Simulation summary

Compound & System & Functional & Remark & Result \\
\hline
otherwise clean (101̄0)-oriented GaN surface & reaction Cl* + H* → HCl(g) (recombinative desorption) at two top atoms that surface each other across a trough (Ga-Cl and N-H), cell cross-section 1.32 nm² parallel to the surface & HSE06-D3(BJ)//r2SCAN+rVV10 & not checked against measurements & energy change of reaction, final state = separated products 2.95 eV \\
the reaction W(CH3NCH2)* → W* + CH3NCH2* on W(110) & - & RPBE//rev-vdW-DF2 & this method puts whole depositions too far uphill & reaction energy with each species adsorbed separately -0.37 eV \\
C₂H₄(ads) → 2 CH₂(ads) on Co(0001) & - & optB88-vdW//rev-vdW-DF2 & not checked against measurements & reaction energy with each species adsorbed separately 0.55 eV \\
amorphous TiO₂ surface bearing 4.1 OH groups per nm² & reaction O-H* + MoCp2H2 → O-MoH2(C5H5)* + CpH (MoCp2H2 = bis(cyclopentadienyl)dihydridomolybdenum), cell footprint 1.46 nm² & HSE06-D3(BJ)//r2SCAN+rVV10 & not checked against measurements; one patch of a glass that a learned potential made & ΔE_r for forming the adsorbed products from the non-interacting reactants -0.02 eV; reaction energy between isolated reactants and isolated products 0.54 eV; E(separated products) − E(separated reactants), with the surface annealed 0.42 eV; byproduct desorption energy, E_des 0.56 eV \\
clean Ru(0001) surface & reaction SiMe3Cl → SiC2H6* + CH3* + Cl* (SiMe3Cl = chlorotrimethylsilane), cell footprint 1.01 nm² & RPBE//r2SCAN+rVV10 & not checked against measurements; other bonds change too & reaction energy before product desorption, relative to the separated reactants, with the surface annealed -0.25 eV \\
hydroxylated monoclinic ZrO2(-111), with 4.5 bridging OH per nm² & reaction O-H* + Mo(NtBu)2(NMe2)2 → O-Mo(NtBu)(NHtBu)(NMe2)2* (Mo(NtBu)2(NMe2)2 = bis(tert-butylimido)bis(dimethylamido)molybdenum), 1.33 nm² cell & optB88-vdW//r2SCAN+rVV10 & not checked against measurements; the product is barely a minimum & ΔE_r for forming the adsorbed products from the non-interacting reactants -1.82 eV \\
Si(100) 2×1 with both atoms of every dimer bearing one H & etch step F2(g) → F (on a further Si and a further Si) + F (on the site's own Si), with the surface's Si-Si parted (the first reaction of F2 near the Si-Ge dimer bond of (*Ge)2(*GeH)SiH; Ge in place of three of the site's Si neighbours), simulation cell with a 1.18 nm² cross-section parallel to the surface & ωB97M-V//r2SCAN+rVV10 & not checked against measurements & energy of the product relative to the separated reactants -6.23 eV \\
reaction Zn(hfac)* → Zn* + hfac* on Ir(111) & hfac: hexafluoroacetylacetonate & optB88-vdW//rev-vdW-DF2 & this method puts whole depositions too far uphill & reaction energy with each species adsorbed separately 0.41 eV \\
amorphous HfO2 with 6.7 OH per nm² & reaction O-H* + Ru(cymene)(chd) → O-Ru(chd)(cymene·H)* (Ru(cymene)(chd) = (1,3-cyclohexadiene)(p-cymene)ruthenium), 1.19 nm² cell & r2SCAN+rVV10 & not checked against measurements; one patch of a glass that a learned potential made & ΔE_r for forming the adsorbed products from the non-interacting reactants -0.30 eV \\
Al–amidinate bond cleavage in Al(CH₃CH(CH₂)CH₃)(Me-amd)* yielding Al(CH₃CH(CH₂)CH₃)* + Me-amd* on RhAl(110) with Al/Rh termination & Me-amd: N,N'-dimethylacetamidinate & RPBE//rev-vdW-DF2 & this method puts whole depositions too far uphill & reaction energy with each species adsorbed separately 0.07 eV \\
amorphous SiO2 with 4.1 OH per nm² & reaction O-H* + Ru(EtCp)(dmpd) → O-Ru(EtCp)* + Hdmpd (Ru(EtCp)(dmpd) = (2,4-dimethylpentadienyl)(ethylcyclopentadienyl)ruthenium), 1.45 nm² cell & r2SCAN+rVV10 & not checked against measurements; one patch of a glass that a learned potential made; the slab has a lower form & ΔE_r for forming the adsorbed products from the non-interacting reactants -1.03 eV; reaction energy between isolated reactants and isolated products 0.88 eV; E(separated products) − E(separated reactants), with the surface annealed 0.78 eV; byproduct desorption energy, E_des 1.91 eV \\
CHC(O)CC(C)O* dissociation to CC(O)CC(C)O* + H* at the (321) surface of molybdenum & - & optB88-vdW//rev-vdW-DF2 & not checked against measurements & reaction energy with each species adsorbed separately 0.08 eV \\